First-principles data

We ran r2SCAN+rVV10 on monoclinic Ag2HgS2SnTe2 [No. 5] and found that its theoretical direct gap Eg^dir is 0.25 eV and its theoretical band gap with SOC is 0.15 eV. We ran r2SCAN + spin-orbit coupling on electrons in chalcopyrite GaInP2 and found that its thermoelectric power (TEP) at 900 K with doping of 1e+18 per cubic centimetre is -502 uV/K, its thermoelectric power (TEP) at 900 K with doping of 1e+19 per cubic centimetre is -332 uV/K, its thermoelectric power (TEP) at 900 K with doping of 1e+20 per cubic centimetre is -236 uV/K and its thermoelectric power (TEP) at 900 K with doping of 1e+21 per cubic centimetre is -125 uV/K.